a-InGaZnO (In:Ga:Zn = 5:1:6), In atom (with a share of the trapped electrons; neighbours O at 2.15, 2.18 and 2.18 Å; nearest metal In at 3.07 Å; 2.86 Å from the defect) at interstitial H (charge -1; as a hydroxyl; nearest metals Zn at 2.4 Å, Zn at 2.5 Å, In at 2.5 Å, Zn at 2.5 Å and In at 2.9 Å) by r²SCAN (remark: such values missed their lab check, which had only other elements; a learned potential made the glass; metals trap two of the electrons, and in HSE06 such forms are almost never as stable as charge +1; includes a lasting rearrangement of the glass; the sign means little, as η is near 1) → ¹¹⁵In quadrupolar coupling constant C_Q -353 MHz, η_Q 0.94